First-principles data

Task: estimate the RPBE//rev-vdW-DF2 result for O adatom on the Mo(110) surface with an initial O areal density of 11.4 nm⁻² (1.75 nm² cell) (remark: the same calculation in rev-vdW-DF2 missed its lab check on clean surfaces; the layer rearranges into a lower form than its reference; the clean surface's cell may differ in width).
Answer: shift in adsorption energy vs. the clean surface (positive if weaker) 0.92 eV

Task: estimate the rev-vdW-DF2 result for Al(CH₃)₃ on Al-precovered (14.9 nm⁻²), Al-terminated RuAl(100) (1.07 nm² cell) (remark: this method missed its lab check on clean surfaces; an adsorbed state may be short-lived; the layer is metastable; it binds differently on the clean surface).
Answer: shift in adsorption energy vs. the clean surface (positive if weaker) 0.90 eV

Q: What does RPBE//rev-vdW-DF2 give for O₂(ads) on O-precovered Rh(211) with an O areal density of 16.9 × 10^14 cm⁻² (1.07 nm² cell) (remark: the same calculation in rev-vdW-DF2 missed its lab check on clean surfaces; the surface itself rearranges; the layer rearranges into a higher form than its reference, and a lower one may exist; an adsorbed state may be short-lived; it may split as it lands; the layer has a lower arrangement that the search missed; may include a further rebuilding of the surface; the layer is metastable)?
A: The shift in adsorption energy vs. the clean surface (positive if weaker) is 1.69 eV.

Q: What does rev-vdW-DF2 give for H2 adsorbed on Ru(0001) precovered with 1.3 cymene per nm² (1.59 nm² cell, cymene: p-cymene) (remark: this method missed its lab check on clean surfaces; an adsorbed state may be short-lived; it may split as it lands; the clean surface's cell may differ in width)?
A: The shift in adsorption energy vs. the clean surface (positive if weaker) is 0.11 eV.

Task: estimate the rev-vdW-DF2 result for Al(Me-amd) adsorbed on Al-terminated θ-CuAl2(001) precovered with 8.2 N per nm² (1.46 nm² cell, Me-amd: N,N'-dimethylacetamidinate) (remark: this method missed its lab check on clean surfaces; the surface itself rearranges; the search may have missed a lower arrangement of the layer; may include a further rebuilding of the surface; it binds differently on the clean surface).
Answer: shift in adsorption energy vs. the clean surface (positive if weaker) -0.18 eV

Task: estimate the rev-vdW-DF2 result for SiH3SiH2 adsorbed on Si-terminated CoSi2(111) precovered with 3.6 CO per nm² (1.12 nm² cell) (remark: this method missed its lab check on clean surfaces; a bond is so stretched that an adsorbate may be little more than its pieces).
Answer: shift in adsorption energy vs. the clean surface (positive if weaker) 0.65 eV

Task: estimate the r2SCAN+rVV10//rev-vdW-DF2 result for Si₂H₆ on Si-terminated tetragonal MoSi₂(112) with 12.1 preadsorbed O atoms per nm² (1.24 nm² cell) (remark: the same calculation in rev-vdW-DF2 missed its lab check on clean surfaces; the surface itself rearranges; the layer has a lower arrangement that the search missed; may include a further rebuilding of the surface; it binds differently on the clean surface).
Answer: shift in adsorption energy vs. the clean surface (positive if weaker) -0.24 eV

Task: estimate the RPBE//rev-vdW-DF2 result for SiI₂ adsorbed on (100)-oriented, Co/Si-terminated CoSi after prior adsorption of 7.7 O atoms per nm² (1.17 nm² cell) (remark: the same calculation in rev-vdW-DF2 missed its lab check on clean surfaces; the surface itself rearranges; the layer rearranges into a higher form than its reference, and a lower one may exist; an adsorbed state may be short-lived; the layer has a lower arrangement that the search missed).
Answer: shift in adsorption energy vs. the clean surface (positive if weaker) 0.96 eV

Q: What does RPBE//rev-vdW-DF2 give for H₂(ads) on F-precovered Ir(111) with an F areal density of 13.6 × 10^14 cm⁻² (1.03 nm² cell) (remark: the same calculation in rev-vdW-DF2 missed its lab check on clean surfaces; it binds differently on the clean surface)?
A: The shift in adsorption energy vs. the clean surface (positive if weaker) is -0.51 eV.

Q: What does RPBE//rev-vdW-DF2 give for Al(CH₃)₃ on Al/Sc-terminated Al₃Sc(111) with preadsorbed acac (2.5 nm⁻²) (2.03 nm² cell, acac: acetylacetonate) (remark: the same calculation in rev-vdW-DF2 missed its lab check on clean surfaces; the layer rearranges into a higher form than its reference, and a lower one may exist; the clean surface's cell may differ in width)?
A: The shift in adsorption energy vs. the clean surface (positive if weaker) is 0.55 eV.

Q: What does r2SCAN+rVV10//rev-vdW-DF2 give for TiBr₄ on Si-precovered (8.8 nm⁻²), Si-terminated C54-TiSi₂(111) (1.36 nm² cell) (remark: the same calculation in rev-vdW-DF2 missed its lab check on clean surfaces; an adsorbed state may be short-lived)?
A: The shift in adsorption energy vs. the clean surface (positive if weaker) is 0.29 eV.

Task: estimate the optB88-vdW//rev-vdW-DF2 result for Al(C₂H₅)₃ adsorbed on (110)-oriented, Al/Ni-terminated NiAl after prior adsorption of 6.4 Cl atoms per nm² (0.94 nm² cell) (remark: the same calculation in rev-vdW-DF2 missed its lab check on clean surfaces; the layer rearranges into a higher form than its reference, and a lower one may exist; it may split as it lands; the search may have missed a lower arrangement of the layer; it binds differently on the clean surface).
Answer: shift in adsorption energy vs. the clean surface (positive if weaker) 0.29 eV